Simulation summary

- Mo(110), with half a layer of O in threefold hollows (2×1), full inhibitor layer of aniline (bound by aniline → C6H6N* + ½ H2), 1.82 nm² cell, 3.9 molecules per nm²: r2SCAN+rVV10 surface work function 3.95 eV